Computed values

Task: estimate the LAK on r2SCAN geometries result for an O atom (bonded to 4 In; 3.21 Å from the defect) at an O vacancy holding two H (charge +2; as one H on metal and a hydroxyl; the missing O was bonded to 3 In; nearest metals In at 1.9 Å, In at 2.2 Å, In at 2.7 Å, In at 3.1 Å and In at 3.3 Å) in amorphous In-Zn oxide (In:Zn = 5:1) (remark: such values missed their lab check; a learned potential made the glass; the sign means little, as η is near 1).
Answer: quadrupole coupling C_Q of ¹⁷O 2.46 MHz

Task: estimate the HSE06 on r2SCAN geometries result for an O atom (bonded to 2 Ga and 1 Zn at 1.81 to 1.92 Å) in amorphous Ga-Zn mixed oxide with a molar Ga-to-Zn ratio of 5:1 (defect-free quenched configuration #7) (remark: such values missed their lab check; a learned potential made the glass).
Answer: quadrupole coupling C_Q of ¹⁷O 7.00 MHz

Task: estimate the HSE06 on r2SCAN geometries result for an O atom (bonded to 1 In and 2 Ga at 1.82 to 2.09 Å) in amorphous In-Ga mixed oxide with a molar In-to-Ga ratio of 1:2 (defect-free quenched configuration #5) (remark: such values missed their lab check; a learned potential made the glass).
Answer: quadrupole coupling C_Q of ¹⁷O 3.91 MHz

Task: estimate the HSE06 on r2SCAN geometries result for an O atom (bonded to 2 In and 1 Ga; 2.68 Å from the defect) at interstitial H (charge -1; as H on metal; nearest metals Zn at 1.8 Å, In at 1.9 Å, Ga at 2.6 Å, Ga at 3.0 Å and In at 3.0 Å) in amorphous In-Ga-Zn oxide (In:Ga:Zn = 3:2:1) (remark: such values missed their lab check; a learned potential made the glass; usually not the lowest form at this charge).
Answer: quadrupole coupling C_Q of ¹⁷O 5.02 MHz

Q: What does HSE06 on r2SCAN geometries give for an O atom (bonded to 1 In, 1 Ga and 1 Zn; 2.85 Å from the defect) at an O vacancy with one H 2.7 Å away (charge -1; as H on metal; the missing O was bonded to 2 In and 2 Zn; the metals nearest to the vacant site are In at 1.7 Å, Zn at 1.9 Å, In at 2.0 Å, Zn at 2.7 Å and Ga at 3.6 Å) in amorphous InGaZnO_x (In/Ga/Zn molar ratio 5/1/6) (remark: such values missed their lab check; a learned potential made the glass; it may ionize in a larger cell; metals trap two of the electrons, and in HSE06 such forms are almost never as stable as charge +1; the sign means little, as η is near 1)?
A: The quadrupole coupling C_Q of ¹⁷O is 5.31 MHz.

Q: What does r²SCAN give for an O atom (bonded to 2 In and 1 Ga; 3.35 Å from the defect) at an O vacancy (charge +2; the missing O was bonded to 2 In and 1 Ga; nearest metals In at 2.3 Å, Ga at 2.3 Å, In at 2.4 Å, Ga at 3.2 Å and In at 3.4 Å) in amorphous In-Ga mixed oxide with a molar In-to-Ga ratio of 3:1 (remark: such values missed their lab check; a learned potential made the glass; includes a lasting rearrangement of the glass)?
A: The quadrupole coupling C_Q of ¹⁷O is 5.24 MHz and the field-gradient asymmetry η is 0.14.

Q: What does r²SCAN give for an O atom (bonded to 2 In and 1 Ga; 3.93 Å from the defect) at interstitial H (charge -1; as H on metal; nearest metals Ga at 1.6 Å, In at 2.8 Å, In at 3.1 Å, In at 3.3 Å and Ga at 3.3 Å) in amorphous In-Ga-Zn oxide (In:Ga:Zn = 4:1:1) (remark: such values missed their lab check; a learned potential made the glass; usually not the lowest form at this charge)?
A: The quadrupole coupling C_Q of ¹⁷O is 3.75 MHz and the field-gradient asymmetry η is 0.45.

Q: What does r²SCAN give for an O atom (bonded to 4 In; 3.25 Å from the defect) at interstitial H (charge -1; as H on metal; nearest metals Zn at 1.7 Å, In at 1.8 Å, In at 2.8 Å, In at 2.8 Å and Ga at 3.4 Å) in amorphous In-Ga-Zn oxide (In:Ga:Zn = 3:1:2) (remark: such values missed their lab check; a learned potential made the glass; usually not the lowest form at this charge)?
A: The quadrupole coupling C_Q of ¹⁷O is 1.48 MHz and the field-gradient asymmetry η is 0.49.

Task: estimate the LAK on r2SCAN geometries result for an O atom (bonded to 2 In and 2 Zn; 3.92 Å from the defect) at an O vacancy with one H 3.8 Å away (charge -1; as H on metal; the missing O was bonded to 1 In, 1 Ga and 2 Zn; the metals nearest to the vacant site are Zn at 1.6 Å, In at 1.6 Å, Zn at 2.1 Å, Zn at 2.4 Å and Ga at 2.9 Å) in amorphous In-Ga-Zn oxide (In:Ga:Zn = 1:1:4) (remark: such values missed their lab check; a learned potential made the glass; it may ionize in a larger cell; metals trap two of the electrons, and in HSE06 such forms are almost never as stable as charge +1).
Answer: quadrupole coupling C_Q of ¹⁷O -3.95 MHz

Q: What does r²SCAN give for an O atom (bonded to 2 In and 1 Ga at 1.91 to 2.15 Å) in amorphous InGaZnO_x (In/Ga/Zn molar ratio 2/1/2) (defect-free quenched configuration #6) (remark: such values missed their lab check; a learned potential made the glass; the sign means little, as η is near 1)?
A: The quadrupole coupling C_Q of ¹⁷O is -2.80 MHz and the field-gradient asymmetry η is 0.94.

Q: What does r²SCAN give for an O atom (bonded to 1 Ga and 2 Zn at 1.82 to 1.98 Å) in amorphous InGaZnO_x (In/Ga/Zn molar ratio 2/3/1) (defect-free quenched configuration #5) (remark: such values missed their lab check; a learned potential made the glass)?
A: The quadrupole coupling C_Q of ¹⁷O is 5.42 MHz and the field-gradient asymmetry η is 0.55.

Q: What does r²SCAN give for an O atom (bonded to 2 Ga and 1 Zn; 2.47 Å from the defect) at interstitial H (charge -1; as a hydroxyl; nearest metals Zn at 2.2 Å, Ga at 2.5 Å, Zn at 2.5 Å, Zn at 2.7 Å and Ga at 3.0 Å) in amorphous Ga-Zn oxide (Ga:Zn = 1:1) (remark: such values missed their lab check; a learned potential made the glass; metals trap two of the electrons; the sign means little, as η is near 1)?
A: The quadrupole coupling C_Q of ¹⁷O is 4.51 MHz and the field-gradient asymmetry η is 0.93.

Task: estimate the HSE06 on r2SCAN geometries result for an O atom (bonded to 4 Zn at 1.93 to 1.99 Å) in amorphous In-Zn mixed oxide with a molar In-to-Zn ratio of 1:5 (defect-free quenched configuration #5) (remark: such values missed their lab check; a learned potential made the glass).
Answer: quadrupole coupling C_Q of ¹⁷O -2.34 MHz

Q: What does r²SCAN give for an O atom (bonded to 2 In and 2 Zn; 3.75 Å from the defect) at an O vacancy (charge +2; the missing O was bonded to 2 In, 1 Ga and 1 Zn; nearest metals Zn at 2.3 Å, In at 2.5 Å, In at 2.7 Å, Ga at 2.9 Å and In at 3.1 Å) in amorphous In-Ga-Zn oxide (In:Ga:Zn = 3:1:1) (remark: such values missed their lab check; a learned potential made the glass)?
A: The quadrupole coupling C_Q of ¹⁷O is 2.93 MHz and the field-gradient asymmetry η is 0.21.

Task: estimate the LAK on r2SCAN geometries result for an O atom (bonded to 2 In, 1 Ga and 1 Zn; to 1 In, 1 Ga and 1 Zn without the defect; 2.54 Å from the defect) at an O vacancy with one H 2.0 Å away (charge -1; as H on metal; the missing O was bonded to 1 In and 2 Ga; the metals nearest to the vacant site are Ga at 1.5 Å, In at 1.6 Å, Ga at 2.3 Å, Ga at 3.3 Å and Zn at 3.6 Å) in amorphous InGaZnO_x (In/Ga/Zn molar ratio 1/4/1) (remark: such values missed their lab check; a learned potential made the glass; metals trap two of the electrons, and in HSE06 such forms are almost never as stable as charge +1).
Answer: quadrupole coupling C_Q of ¹⁷O -3.82 MHz

Task: estimate the LAK on r2SCAN geometries result for an O atom (bonded to 2 Ga and 1 Zn; 3.19 Å from the defect) at an O vacancy (charge +2; the missing O was bonded to 1 In and 2 Ga; nearest metals Ga at 2.1 Å, Ga at 2.3 Å, In at 3.2 Å, In at 3.4 Å and Ga at 3.5 Å) in amorphous InGaZnO_x (In/Ga/Zn molar ratio 1/2/1) (remark: such values missed their lab check; a learned potential made the glass; the structure isn't a minimum in HSE06; includes a lasting rearrangement of the glass).
Answer: quadrupole coupling C_Q of ¹⁷O 5.74 MHz